Computed values

Q: What does r2SCAN, for the best-conducting or the mean polarisation give for Sc5Pt9Si7 (space group P-6) (wavelength: 633, thickness: 10) (remark: above a zero of ε1 at 0.27 eV that is too damped to count)?
A: The energy ħω_pl of the lowest plasma resonance (highest-conductivity or mean polarisation) is 19.21 eV.